reaction of adsorbed TiBr4 with adsorbed AlCl3 to give adsorbed AlBrCl3 and adsorbed TiBr3 on Al-terminated γ-TiAl(110)
functional: optB88-vdW//rev-vdW-DF2
remark: the same calculation in rev-vdW-DF2 missed its lab check; close to its periodic image, so may depend on the cell's size; further bonds break past the saddle
activation barrier from reactants adsorbed at infinite separation: 0.89 eV

elementary step cyclo[C(CC)CHCHC(CH)CHCH]* + O* -> cyclo[C(C)CHCHC(CC)CHCH]* + OH* on the Ru(0001) surface
functional: RPBE//rev-vdW-DF2
activation barrier from reactants adsorbed at infinite separation: 1.51 eV

Al(CH3)3F* + MoF5* → Al(CH3)2F* + Mo(CH3)F5* on Mo(321)
functional: RPBE//rev-vdW-DF2
remark: a bond is so stretched that an adsorbate may be little more than its pieces; the barrier may be far too high, as the path may not begin at the reactant's lowest pose; only an estimate, as no saddle converged
activation barrier from reactants adsorbed at infinite separation: 1.58 eV

reaction Ti(CH3)F3* + H* → TiF3* + CH4* on Al-terminated Al3Ti(110)
functional: RPBE//rev-vdW-DF2
activation barrier from reactants adsorbed at infinite separation: 0.68 eV

the reaction Ir(cod)* + O* → Ir* + cyclo[CH(O)CH2CH2CHCHCH2CH2CH]* on Ir(211), cod: 1,5-cyclooctadiene
functional: optB88-vdW//rev-vdW-DF2
remark: the same calculation in rev-vdW-DF2 missed its lab check; a much lower path may exist; only an estimate, as no saddle converged; further bonds break past the saddle
activation barrier from reactants adsorbed at infinite separation: 3.53 eV

reaction TiBr4* + SiH3* → TiBr3* + SiH3Br* on Si-terminated C49-TiSi2(021) (axes a < c < b)
functional: r2SCAN+rVV10//rev-vdW-DF2
remark: the same calculation in rev-vdW-DF2 missed its lab check; the barrier may be too low, as DFT didn't follow the whole path; a lower minimum lies just before the saddle; DFT didn't follow the whole path
activation barrier from reactants adsorbed at infinite separation: 0.82 eV

surface step AlI3* + CoCl2* → AlClI3* + CoCl* on the Al/Co-terminated (110) face of CoAl
functional: rev-vdW-DF2
remark: this method missed its lab check; an adsorbate has partly split; close to its periodic image, so may depend on the cell's size; only an estimate, as no saddle converged
activation barrier from reactants adsorbed at infinite separation: 0.57 eV

reaction CH3CH(CH)NCHCNC(CH2)CH2* + O* → CH3CH(C)NCHCNC(CH2)CH2* + OH* on the Ni(111) surface
functional: optB88-vdW//rev-vdW-DF2
remark: the same calculation in rev-vdW-DF2 missed its lab check
activation barrier from reactants adsorbed at infinite separation: 1.36 eV

elementary step cyclo[CH2CH2CHCHCH2CHCHCH]* + O* -> cyclo[CH2CHCHCHCH2CHCHCH]* + OH* on the Rh(111) surface
functional: RPBE//rev-vdW-DF2
remark: a lower path, on which other bonds change too, may exist
activation barrier from reactants adsorbed at infinite separation: 1.35 eV

the reaction Si2H6* + F* → SiH3SiH2* + HF* on Si-terminated Mo3Si(110)
functional: optB88-vdW//rev-vdW-DF2
remark: the same calculation in rev-vdW-DF2 missed its lab check; an adsorbate has partly split
activation barrier from reactants adsorbed at infinite separation: 1.31 eV

elementary step Al(CH3)3* + TaI5* → Al(CH3)3I* + TaI4* on Al-terminated Al3Ta(110)
functional: rev-vdW-DF2
remark: this method missed its lab check; only an estimate, as no saddle converged; further bonds break past the saddle
activation barrier from reactants adsorbed at infinite separation: 0.37 eV

reaction CH3CH(CH2)NC(CH3)NCH(CH3)CH3* + O* → CH3CH(CH)NC(CH3)NCH(CH3)CH3* + OH* on the Co(0001) surface
functional: optB88-vdW//rev-vdW-DF2
remark: the same calculation in rev-vdW-DF2 missed its lab check
activation barrier from reactants adsorbed at infinite separation: 1.25 eV

reaction CoCp(CO)2* + H* → Co(CO)2* + CpH* on Si-terminated CoSi2(111)
functional: RPBE//rev-vdW-DF2
remark: DFT didn't follow the whole path
activation barrier from reactants adsorbed at infinite separation: 1.48 eV

the reaction acac* + H2O* → Hacac* + OH* on Pt(111), Hacac: acetylacetone (enol), acac: acetylacetonate
functional: r2SCAN+rVV10//rev-vdW-DF2
remark: the same calculation in rev-vdW-DF2 missed its lab check; the top lies below the separated reactants or products
activation barrier from reactants adsorbed at infinite separation: 0.26 eV

reaction CH2C(O)CHO* + O* → CH2C(O)CO* + OH* on the Cu(111) surface
functional: rev-vdW-DF2
remark: this method missed its lab check
activation barrier from reactants adsorbed at infinite separation: 1.22 eV

SiH4* + Cl* → SiH3* + HCl* on δ-Ni2Si(100) (Ni termination, b < a < c)
functional: r2SCAN+rVV10//rev-vdW-DF2
remark: the same calculation in rev-vdW-DF2 missed its lab check
activation barrier from reactants adsorbed at infinite separation: 1.17 eV

the reaction MoOCl4* + Si* → MoOCl3* + SiCl* on Si-terminated tetragonal MoSi2(112)
functional: r2SCAN+rVV10//rev-vdW-DF2
remark: the same calculation in rev-vdW-DF2 missed its lab check; the surface itself rearranges
activation barrier from reactants adsorbed at infinite separation: 0.71 eV

the reaction WCp2* + H* → W(Cp)* + CpH* on W(110)
functional: r2SCAN+rVV10//rev-vdW-DF2
remark: the same calculation in rev-vdW-DF2 missed its lab check; the saddle is only one stage's, and another may be higher; DFT didn't follow the whole path
activation barrier from reactants adsorbed at infinite separation: 2.19 eV